Within r2SCAN+rVV10, a slab model of the tetragonal Hf0.5Zr0.5O2 (110) surface (P42/nmc, free-standing, 3 cation layers) (indices in the a, b, c = 3.6, 3.6, 5.2 Å setting, Hf/Zr alternating plane by plane, adsorbate-free) (remark: not checked against measurements; the film left that phase as it relaxed, and what it became depends on the search) is found to have a mean bond length of O bound to 2 cations (at the surface) of 2.02 Å, a mean Bader charge of O bound to 2 cations (at the surface) of -1.27 e, a mean bond length of O bound to 3 cations (at the surface) of 2.10 Å and a mean Bader charge of O bound to 3 cations (at the surface) of -1.32 e.